Simulation summary

At the DFT (LDA) level, a (11-20) film of GaAlN2 (about 8 Å thick) shows a theoretical smallest direct gap of 2.079 eV.
At the DFT (PBEsol) level, the (010) Al₃InP₂Sb₂ surface (space group Cm) (6.3 Å film) shows a theoretical smallest direct gap of 0.303 eV.
At the HSE06@PBE level, a (010)-oriented film of BaSnS₂ (about 12 Å thick, with Pb for the outermost Ba) shows a theoretical smallest direct gap of 2.458 eV.
According to PBE+D3(BJ), LiPO2H2 (space group C2/m) has a theoretical smallest direct gap of 5.260 eV.